Simulation summary

compound; symmetry; system; theory; result
rhombohedral Ta5CN4; R-3m; under an applied pressure of 4.5 GPa; r²SCAN; density of states within about 0.2 eV of the Fermi level 0.338 states/eV per atom
monoclinic HfZrSeO5; Pm; -1.5% [010] uniaxial strain; r²SCAN+D3(BJ); mean electron mass 0.55 electron masses